compound & symmetry & system & functional & work function Φ [eV] \\
\hline
LaRhAl$_{2}$ & - & thin film exposing the (001) face, about 11 Å thick (on the ordered crystal's own axes), with Ga for the outermost Al & hybrid DFT (HSE06) & 3.99 \\
hexagonal RuB & P6$_{3}$/mmc, #194 & (10$\bar{1}$0) surface plane, 12.3 Å film & r2SCAN+SOC & 5.11 \\
hexagonal Ca$_{3}$ZnAl$_{3}$Sn$_{2}$ & P$\bar{6}$2m, #189 & (10$\bar{1}$0) surface plane, 12.6 Å film & DFT (PBEsol) & 3.13 \\
tetragonal Y$_{3}$ZnGa$_{2}$ & P4/mmm, #123 & (110) surface plane, 5.0 Å film & DFT (r2SCAN) & 3.25 \\
cubic Pd$_{3}$Ag & Pm$\bar{3}$m, #221 & (311) surface plane, 10.6 Å film & BEEF-vdW & 5.02 \\
V$_{3}$S$_{2}$ & - & 2D sheet & HSEsol & 4.28 \\
hexagonal La$_{2}$Rh$_{3}$Zn & P6$_{3}$/mmc, #194 & (10$\bar{1}$0) surface plane, 14.5 Å film & v2-sregTM & 2.96 \\
Co$_{3}$PtNi$_{2}$ & - & thin film exposing the (001) face, about 10 Å thick, with Fe for the outermost Co & DFT (r2SCAN) & 4.65 \\
MoB & - & thin film exposing the (100) face, about 8 Å thick & DFT (r2SCAN) & 4.35 \\
WRu3Al2 & - & (110) film, about 8 Å thick ({110} on the underlying cubic axes), with Ni for the outermost Al & HISS & 5.00 \\
tetragonal MnFe$_{2}$PdNi$_{2}$ & P4mm, #99 & (110) surface plane, 5.5 Å film & hybrid DFT (HSE06) & 4.35 \\
tetragonal SrNi$_{2}$Ga$_{2}$ & I4/mmm, #139 & (101) surface plane, 11.5 Å film & r2SCAN+rVV10 & 4.26 \\
MgNi2Sb & Fm-3m & (110) surface, 10.8 Å film & r2SCAN+rVV10 & 4.14 \\
tetragonal IrRh$_{3}$ & I4/mmm, #139 & (100) surface plane, 9.5 Å film & hybrid DFT (HSE06) & 5.33 \\
cubic PdIn$_{2}$ & Fm$\bar{3}$m, #225 & (111) surface plane, 11.0 Å film & TM & 4.01 \\
orthorhombic WMo$_{4}$Ge$_{10}$ & Fmmm, #69 & (010) surface plane, 8.2 Å film & DFT (r2SCAN) & 4.50 \\
tetragonal MnNiP & P4/nmm, #129 & (100) surface plane, 8.4 Å film & hybrid DFT (HSE06) & 4.56 \\
monoclinic Ta$_{5}$Mo & C2/m, #12 & (100) surface plane, 14.7 Å film & DFT (r2SCAN) & 3.79 \\
trigonal MoRhCo$_{2}$ & P3m1, #156 & (11$\bar{2}$0) surface plane, 5.3 Å film & DFT (LDA) & 4.33 \\
hexagonal TaZn$_{3}$ & P6$_{3}$/mmc, #194 & (0001) surface plane, 11.1 Å film & DFT (r2SCAN) & 4.26 \\
tetragonal Sr$_{4}$Ca$_{3}$ & I4/mmm, #139 & (101) surface plane, 9.1 Å film & DFT (PBEsol) & 2.60 \\
cubic Pd$_{2}$AuBi & Fm$\bar{3}$m, #225 & (110) surface plane, 4.6 Å film & r2SCAN+SOC & 4.43 \\
trigonal Pt$_{3}$Ag$_{2}$ & P$\bar{3}$m1, #164 & (10$\bar{1}$0) surface plane, 9.5 Å film & SOGGA & 4.84 \\
AgAl4 & I4/mmm & (101) surface, 8.5 Å film & DFT (PBEsol) & 3.99 \\